First-principles data

rutile SnO2 (space group P42/mnm), In on Sn's site next to Nb on Sn's site, charge +1, spin 1/2, about Cs symmetry, nucleus: Sn with 6 O at 2.05 to 2.08 Å, 4.77 Å from the atom with the most spin, mean of 2 alike by DFT-HSE06 (remark: the isotropic part lacks core polarization) => principal ¹¹⁹Sn hyperfine value (smallest in size) 15.3 MHz, principal ¹¹⁹Sn hyperfine value (middle in size) 17.9 MHz, principal ¹¹⁹Sn hyperfine value (largest in size) 18.0 MHz